First-principles data

Compound & Symmetry & Case & Theory & Remark & Result \\
\hline
reaction Ru(cymene)(tmm)* → Ru(cyclo[C(CH(CH3)2)CHCHC(CH2)CHCH])(tmm)* + H* on Ru(0001) precovered with 1.9 tmm per nm² & - & 1.59 nm² cell, cymene: p-cymene, tmm: trimethylenemethane & harmonic transition-state theory on RPBE//rev-vdW-DF2 & the barrier may be too high, as the path starts above the reactants' lowest state; may be too fast, as any rise to the separated fragments isn't counted; the reactant is unbound in this method, so this means little & log10 k$_{fwd}$ (s⁻¹) at 200 °C -16.1; log10 k$_{fwd}$ (s⁻¹) at 300 °C -11.2; log10 k$_{fwd}$ (s⁻¹) at 400 °C -7.8 \\
GaN & F-43m & in shear on (111) along [11-2], other stresses relaxed & r2SCAN & - & interatomic distance of the most elongated Ga-N neighbor pair at 0% applied shear strain 1.950 Å; interatomic distance of the most elongated Ga-N neighbor pair at 1.4% applied shear strain 1.951 Å; interatomic distance of the most elongated Ga-N neighbor pair at 3.5% applied shear strain 1.951 Å; interatomic distance of the most elongated Ga-N neighbor pair at 7% applied shear strain 1.953 Å; interatomic distance of the most elongated Ga-N neighbor pair at 10.5% applied shear strain 1.956 Å; interatomic distance of the most elongated Ga-N neighbor pair at 14% applied shear strain 1.960 Å \\
cubic Y2O3 & Ia-3 & Ge on Y's site next to interstitial O, charge +1, C1 symmetry, local vibrational mode: the only one found about its light atoms, mainly a stretch of O-O & HSE06 at r2SCAN's lattice & its lab check passed, but had no case like this & harmonic vibrational wavenumber 995 cm^-1 \\
clean Si(001)-2×1 & - & band of the scissor of SiH2 bonded to C and Ge (one mode per cell) at the reacting site after the step SiH3CH3(g) → SiH2CH3* + H* (at the two atoms of one dimer (bare Si and bare Ge)), 2.4 nm² cell & PBEsol & not checked against measurements; the product may have lower forms & IR intensity per cell with the field normal to the surface 1.8 km/mol \\
wurtzite ZnO & P6$_{3}$mc & P$_{O}$ defect, charge 0, Cs symmetry & RPBE at r2SCAN's lattice & may depend on the cell's size and k-points & average distance between the defect P atom and 4 neighboring Zn atoms 2.242 Å \\
amorphous indium gallium zinc oxide with an atomic ratio of In:Ga:Zn = 1:4:1 & - & In atom (bonded to 5 O; 3.48 Å from the defect) at interstitial H (charge -1; as a hydroxyl; nearest metals Zn at 2.3 Å, Ga at 2.3 Å, In at 2.5 Å, Ga at 2.8 Å and Ga at 3.0 Å) & HSE06 on r2SCAN geometries & such values missed their lab check, which had only other elements; a learned potential made the glass; metals trap two of the electrons, and in HSE06 such forms are almost never as stable as charge +1; the sign means little, as η is near 1 & ¹¹⁵In quadrupole coupling C_Q (eQV_zz/h) -130 MHz \\
solid Al2Cu2(OiPr)10 & - & molecular crystal, space group P21/c, 2 formula units per primitive cell, an ordered model of a disordered crystal & r2SCAN+rVV10//rev-vdW-DF2 & the same calculation in rev-vdW-DF2 missed its lab check on differences between like compounds & sublimation energy at 0 K without ZPE 199.5 kJ mol⁻¹; enthalpy of sublimation at 298 K, estimated as the static sublimation energy minus 2RT 194.6 kJ mol⁻¹ \\
added carbon atom in amorphous Ta$_{36}$Si$_{14}$N$_{50}$ & - & mean over cells, no tunneling & r2SCAN + harmonic transition-state theory & not checked against measurements; a cell of the glass isn't fully settled; the settled glass's own saddles weren't calculated, which makes the barrier unsure; a most stable site has a host atom moved to another place, and a lower one may have been missed; mostly host atoms move at a saddle, so the prefactor is poor; for H in metallic glasses such barriers are mostly above the measured ones; a learned potential made the glass; may be off by several orders of magnitude & log₁₀ D (D in m²/s) at 25 °C -61.9; log₁₀ D (D in m²/s) at 100 °C -50.8; log₁₀ D (D in m²/s) at 400 °C -31.2 \\